Computed values

Task: estimate the MACE-MPA-0 (machine-learned potential) result for AsB$_5$P$_2$Sb$_2$ [No. 1] (ordered P1 structure with 44% unlike-atom pairs).
Answer: ΔE$_f$ 0.08 eV per atom

Task: estimate the hybrid DFT (HSE06) result for Au$_2$BaSe$_4$Si [No. 23].
Answer: ΔE$_f$ -0.86 eV per atom

Q: What does optPBE-vdW give for AgFe$_2$In$_3$ [No. 123]?
A: The ΔE$_f$ is 0.27 eV per atom.

Q: What does hybrid DFT (HSE06) give for Al$_2$Rh$_2$Si [No. 164]?
A: The ΔE$_f$ is -0.98 eV per atom.

Task: estimate the DFT (r2SCAN) result for GaAl2As3 [P3m1].
Answer: ΔE$_f$ -0.57 eV per atom

Task: estimate the PET-OMat-S (machine-learned potential) result for Br$_4$I$_2$NbTl$_2$ [No. 139].
Answer: ΔE$_f$ -0.90 eV per atom

Q: What does DFT (r2SCAN) give for Al$_3$Zn$_7$ [No. 12]?
A: The ΔE$_f$ is 0.04 eV per atom.

Task: estimate the DFT (LDA) result for Se$_4$SiZr [No. 88] (remark: doubtful: it includes the strain energy of another functional's geometry).
Answer: ΔE$_f$ -0.75 eV per atom

Task: estimate the PET-OMAD-S (machine-learned potential) result for Cl$_3$Cs [No. 166].
Answer: ΔE$_f$ -1.09 eV per atom

Q: What does DFT (r2SCAN) give for AsLaSbY [No. 160]?
A: The ΔE$_f$ is -1.63 eV per atom.

Task: estimate the hybrid DFT (HSE06) result for AgAl$_3$As$_2$Se$_2$ [No. 115].
Answer: ΔE$_f$ -0.69 eV per atom

Q: What does hybrid DFT (HSE06) give for AgSr$_5$ [No. 123]?
A: The ΔE$_f$ is -0.06 eV per atom.

Q: What does r2SCAN-L give for Pd5Si2 [C2/c] (remark: doubtful: it includes the strain energy of another functional's geometry)?
A: The ΔE$_f$ is -0.51 eV per atom.

Q: What does DFT (PBEsol) give for MoNbNi$_2$Ti$_4$ [No. 123]?
A: The ΔE$_f$ is -0.23 eV per atom.

Task: estimate the PET-OMat-S (machine-learned potential) result for AuAlTe2 [I-42d].
Answer: ΔE$_f$ -0.30 eV per atom

Q: What does RPA@r2SCAN give for Ni$_2$Si$_2$Zr [No. 139] (remark: doubtful: it includes the strain energy of another functional's geometry)?
A: The ΔE$_f$ is -0.75 eV per atom.